Computed values

Calculations on the recoil ejection of F from the surface of initially bare Ge(100), with buckled dimers (p(2×2)), then modified (added F: 1.6 per nm²) (kick along the outward normal to the F atom, which has 1 F-Ge bond to the surface and is outermost, 1.28 nm² cell at 0 K) with r2SCAN yield a fluorine–germanium bond length to the surface before the kick of 1.78 Å and a net Bader charge of the kicked fluorine atom prior to recoil of -0.68 e.